First-principles data

crystal & symmetry & functional & mean density of states in a window of roughly ±0.4 eV centred on E$_{F}$ [states/eV per atom] \\
\hline
IrRhZnAl & P-43m & mTASK & 0.256 \\